First-principles data

ZnCuSn$_2$O$_6$ (R3)
functional: MACE-MPA-0 (machine-learned potential)
remark: without LO-TO splitting
top zone-centre optical mode: 627 cm^-1

Fe$_4$SnC$_2$Se (P$\bar{6}$m2), keeping the V$_4$SnC$_2$Se lattice
functional: r2SCAN meta-GGA
DOS within ~0.2 eV of E$_F$: 0.640 states/eV per atom
spin polarization near the Fermi level: -35.29 %
highest spin moment of any atom: 2.959 μ_B

Zn2Hg2STe3 (P3m1)
functional: Stillinger-Weber (force field)
C$_{44}$: 17.73 GPa
Voigt-Reuss-Hill Poisson ratio ν$_{VRH}$: 0.342
longitudinal wave speed c$_L$ in a polycrystal: 3.322 km s⁻¹
S-wave velocity of the polycrystalline material: 1.629 km s⁻¹
Debye temperature from elastic constants: 178.0 K

LuCo3CuC (P6/mmm), +1.6% uniaxial strain along [0001]
functional: r2SCAN meta-GGA
DOS within ~0.4 eV of E$_F$: 0.867 states/eV per atom
strain-induced change in total energy: 2.782 meV/atom
σ$_{uniaxial}$ (tensile > 0): 4.883 GPa

LiVPtCd (F$\bar{4}$3m)
functional: r2SCAN meta-GGA
volume: 15 Å3/atom

HfV$_2$N$_2$ (Immm)
functional: PET-OMAD-S (machine-learned potential)
volume: 11 Å3/atom

Co3Pt4Cu (P4/mmm)
functional: EAM (force field)
remark: without LO-TO splitting
top zone-centre optical mode: 245 cm^-1

Al4NbC5 (I4/m)
functional: SevenNet-l3i5 (machine-learned potential)
lowest zone-center optical phonon frequency (negative if imaginary): 54.24 cm^-1